First-principles data

SbTaO4 (space group Cmmm, orthorhombic) by GGA-PBEsol -> bulk modulus B 161 GPa
Mn3Ni3Ge2 (space group Amm2, orthorhombic) by PET-OMat-S (machine-learned potential) -> bulk modulus B 93 GPa
fcc Ru by GFN1-xTB (tight binding) -> bulk modulus B 214 GPa [measured: Ru (phase not stated): bulk modulus = 314.7 GPa (single crystal, 73 K, Reuss value from single-crystal elastic constants)]
In5BN6 (space group P31m) by PET-MAD-S 1.6 (machine-learned potential) -> bulk modulus B 166 GPa
ordered Sn0.5Ge0.5 (space group P63mc, hexagonal) by GFN1-xTB (tight binding) -> bulk modulus B 65 GPa
In5NP3As (space group Cm, monoclinic) by PET-OMat-S (machine-learned potential) -> bulk modulus B 62 GPa
Ba2LaAg5Se6 (space group C2/m) by MACE-MPA-0 (machine-learned potential) -> bulk modulus B 42 GPa
Cd4S2SeTe (space group P3m1, trigonal) by MACE-MPA-0 (machine-learned potential) -> bulk modulus B 41 GPa
ordered Nb0.5Ta0.5Si (space group P4/mmm, tetragonal) by r²SCAN -> bulk modulus B 162 GPa
PbCNi3 (space group Pm-3m, cubic), with the lattice vectors of MgCNi3 by LDA -> bulk modulus B 316 GPa
rocksalt HfC by GGA-PBEsol -> bulk modulus B 254 GPa [measured: bulk modulus = 241 GPa (298 K)]
AuGaPAs (space group R3m, rhombohedral) by PET-MAD-S 1.6 (machine-learned potential) -> bulk modulus B 76 GPa